DFT results

| Formula | Symmetry | Case | Method | Remark | Result |
|---|---|---|---|---|---|
| (Re_WV_Se) pair in suspended monolayer 2H-WSe2 | - | - | dielectric-dependent range-separated hybrid r²SCAN | - | lowest-energy charge state for a mid-gap Fermi level 0.00 e; highest stable charge state 1 e; lowest stable charge state -1 e |
| bare Ru(0001) | - | bis(ethylcyclopentadienyl)ruthenium adsorbed on a full inhibitor layer of butanal (bound by butanal → C4H7O* + ½ H2; 3.8 per nm²), less one molecule per cell,, 1.57 nm² cell | transition-state theory on rev-vdW-DF2//r²SCAN+rVV10 | not checked against measurements; the inhibitors move aside, over an unknown barrier; with estimated vibrations | activation energy for molecular desorption from the Arrhenius equation at 250 °C 0.70 eV; common logarithm of k_des in s⁻¹ for the molecularly adsorbed species leaving intact at 150 °C 9.8; common logarithm of k_des in s⁻¹ for the molecularly adsorbed species leaving intact at 250 °C 11.5; common logarithm of k_des in s⁻¹ for the molecularly adsorbed species leaving intact at 350 °C 12.5 |
| baddeleyite (zirconia) | - | palladium substitutional on zirconium (PdZr), ground-state configuration in each charge state | HSE06 | not checked against measurements | relaxation volume for q = -2, EF at the VBM 4.2 Å³; relaxation volume (charge state -2, electron reservoir at the CBM) 5.3 Å³; change in formation energy per unit tensile biaxial strain in the (001) plane for charge state -2 with the Fermi level at the valence band maximum -217 meV/%; strain derivative of the defect formation energy under uniaxial tension along [100], charge state -2, Fermi level at the VBM -68 meV/% |
| a-HfO2 (6.7 OH/nm²) | - | bis(2,4-dimethylpentadienyl)ruthenium adsorbed, surface cell area 1.19 nm² | transition-state theory on optB88-vdW//r²SCAN+rVV10 | not checked against measurements; one patch of a glass that a learned potential made | activation energy for molecular desorption from the Arrhenius equation at 250 °C 1.46 eV; common logarithm of k_des in s⁻¹ for the molecularly adsorbed species leaving intact at 150 °C 0.4; common logarithm of k_des in s⁻¹ for the molecularly adsorbed species leaving intact at 250 °C 3.8; common logarithm of k_des in s⁻¹ for the molecularly adsorbed species leaving intact at 350 °C 6.0; common logarithm of k_des in s⁻¹ for the molecularly adsorbed species leaving intact at 450 °C 7.6 |
| single Ar atom interacting with a free-standing graphene sheet with one C vacancy | - | - | transition-state theory on HSE06-D3(BJ) on r²SCAN+rVV10 geometries | not checked against measurements; rough, by a factor of ten or more; no tunnelling | log10 of the through-sheet barrier-crossing rate (s⁻¹ per pore, from the gas phase at 1 bar, 25 °C) -151.2; log10 of the through-sheet barrier-crossing rate (s⁻¹ per pore, from the gas phase at 1 bar, 400 °C) -63.7 |
| methylated amorphous SiO2 with 2.8 × 10¹⁴ Si-CH3/cm² and 1.4 × 10¹⁴ OH/cm² (SiOCH model) | - | reaction C-H* + RuO4 → C-(RuO4·H)* at a full inhibitor layer of bis(dimethylamino)dimethylsilane (bound by SiMe2(NMe2)2 + H* → SiC4H12N* + C2H7N; 0.7 per nm²), surface cell area 1.45 nm² | optB88-vdW//r²SCAN+rVV10 | not checked against measurements; one patch of a glass that a learned potential made; the slab may have a lower form | saddle-point energy relative to the isolated reactants 0.77 eV; surface reaction barrier starting from the adsorbed state 1.38 eV; inhibitor-induced shift in transition-state energy (inhibited minus uninhibited surface, each at its best site) 0.09 eV; reaction energy before product desorption, relative to the separated reactants -0.78 eV |
| the aqueous cleavage of the Ge-H bond of Ge(SiH3)2F-H (a cluster model of SiGe) by HF | - | 3 further explicit waters, etchant at 1 mol/L, associative path | ωB97M-V/SMD//B3LYP-D4 | this method missed its lab check; ωB97M-V's barriers for Ge and SiGe are far above those from measured etch rates | Gibbs free energy barrier at 25 °C (largest rise from the reactants or any preceding minimum) 122.7 kJ/mol; base-10 logarithm of the per-bond Eyring rate in s⁻¹ at 25 °C and an etchant concentration of 1 mol L⁻¹ -8.7; base-10 logarithm of the second-order rate constant per bond in L/(mol·s) from the Eyring equation at 25 °C and infinite dilution -8.7 |
| orthorhombic TiSi2 (titanium disilicide) | Fddd, #70 | C54 structure, b < a < c, uniaxial strain perpendicular to (001), in-plane lattice parameters fixed | r²SCAN | not checked against measurements; in r2SCAN an instability sets in before the peak | ideal strength under uniaxial strain (first maximum of the true stress) 31.6 GPa; critical engineering strain εc at peak tensile stress 21 %; ideal strength normalized by the longitudinal modulus 0.072 |